DFT results

amorphous GaZnO_x (Ga/Zn = 1/5), Zn atom (bonded to 4 O; 3.90 Å from the defect) at an O vacancy (charge +2; the missing O was bonded to 4 Zn; nearest metals Zn at 2.1 Å, Zn at 2.6 Å, Zn at 2.7 Å, Zn at 2.8 Å and Zn at 3.4 Å)
functional: HSE06 on r2SCAN geometries
remark: such values missed their lab check; a learned potential made the glass; the sign means little, as η is near 1
nuclear quadrupole coupling constant C_Q of ⁶⁷Zn: -24.4 MHz

bilayer of α-In2Se3-type In2S3 (fourfold side down) on α-In2Se3-type In2S3 (fourfold side up) sliding from AcBbA BcCaB to AcBbA CaAbC stacking, biaxially strained by -2%, stacking written from the bottom layer up, anion sites capitalized
functional: rev-vdW-DF2
remark: not checked against measurements; a layer's own planes slip at some shifts, so it may keep its form only by symmetry; this method probably binds layers somewhat too strongly; a change to the β form may be easier than sliding
interlayer slip barrier: 17.22 meV per unit cell
E_barrier/A for interlayer sliding: 1.368 meV/Å^2

reaction of SiBr3OH with H2O to form SiBr2(OH)2 and HBr in the gas phase
functional: transition-state theory with Eckart tunneling on r2SCAN-D4//ωB97X-D3(BJ)
remark: the same calculation in ωB97M-V missed its lab check on rates; part of the path wasn't followed, so the barrier may be higher
log₁₀ of the second-order rate constant (cm³ molecule⁻¹ s⁻¹) in the infinite-pressure limit at 100 °C: -21.6
log₁₀ of the second-order rate constant (cm³ molecule⁻¹ s⁻¹) in the infinite-pressure limit at 200 °C: -20.1
log₁₀ of the second-order rate constant (cm³ molecule⁻¹ s⁻¹) in the infinite-pressure limit at 300 °C: -19.0
log₁₀ of the second-order rate constant (cm³ molecule⁻¹ s⁻¹) in the infinite-pressure limit at 400 °C: -18.3

lone Hf ad-atom on Pt(100)
functional: PBEsol
remark: the same calculation in r2SCAN+rVV10 missed its lab check on metal adatoms
adsorption energy relative to the free atom (negative = bound): -9.908 eV

one excess W atom in hydrogenated a-SiN at 20 at.% H, in charge state +2, EF = (E_VBM + E_CBM)/2, averaged over the most favourable site per cell
functional: r2SCAN
remark: not checked against measurements; the glass is a bond-switching model; the glass settled further in some cells
incorporation energy with respect to bulk W: 4.46 eV
E_sol vs. isolated W atom: -3.47 eV

a Ga dangling bond (backed by three N) with added H near the interface of Si3N4 on GaN(1-100), 0.6 Å into the GaN from interface 1
functional: TASK
remark: one site in one model; a metastable level in HSE06; a lower structure may be missing; the carrier is trapped on other atoms nearby; the same calculation in HSE06 missed its lab check
trap energy ET − EV for the +1/0 transition, with respect to the GaN valence band: 0.74 eV

amorphous In2O3, In atom (bonded to 6 O; 3.72 Å from the defect) at an O vacancy with one H 2.6 Å away (charge -1; as H on metal; the missing O was bonded to 4 In; the metals nearest to the vacant site are In at 1.8 Å, In at 2.1 Å, In at 2.3 Å, In at 3.0 Å and In at 3.9 Å)
functional: r2SCAN
remark: not checked against measurements; a learned potential made the glass; it may ionize in a larger cell; metals trap two of the electrons, and in HSE06 such forms are almost never as stable as charge +1; without the cell's charged background, about 0.2 eV higher per unit of positive charge; with the core hole its sign may differ
initial-state In 1s core-level binding energy shift relative to the In average in the defect-free film: 0.24 eV
initial-state In 1s core-level shift (CLS) from the same atom's binding energy in the pristine structure: 0.08 eV

Ti2AlN in P63/mmc, Y on Al's site
functional: optB86b-vdW on r2SCAN geometries
remark: not checked against measurements
dissolution energy of Y with elemental bulk Y and Al as reference states: 2.03 eV